compound & symmetry & case & functional & volume [Å³ per atom] \\
\hline
tetragonal V2Sn & I4/mmm, tetragonal & at 9 GPa & r²SCAN+SOC & 14.9 \\
tetragonal GaAlP2 & P-4m2, tetragonal & at 4.5 GPa & r2SCAN & 19.5 \\
orthorhombic CsNa2Bi & Pmmn, orthorhombic & - & HSE06 & 41.4 \\
chalcopyrite GaAlN2 & - & +1.6% biaxial strain in the (100) plane & CHGNet 0.3.0+D3(BJ) (machine-learned potential) & 11.0 \\